{"formula": "HgBe3S2Se2", "sg": "Pmm2", "case": "-1.6% biaxial strain in the (001) plane", "xc": "evGW0@r²SCAN", "computed smallest direct gap [eV]": 2.756}
{"formula": "MgCN₂", "sg": "P6₃/mmc", "case": "at a pressure of 4.5 GPa", "xc": "HLE17", "computed smallest direct gap [eV]": 4.556}
{"formula": "Rb₂KTeH", "sg": "P4/mmm", "case": "uniaxial [100] strain of +2%", "xc": "DD-PBE0", "computed smallest direct gap [eV]": 4.242}
{"formula": "As₄S₃O", "sg": "P1", "case": "biaxial ε_∥ = -3%, (001) plane", "xc": "HSE06+D3(BJ)", "computed smallest direct gap [eV]": 1.580, "strain-induced change in total energy [meV per atom]": 11.78, "average in-plane stress (tensile positive) [GPa]": -3.173}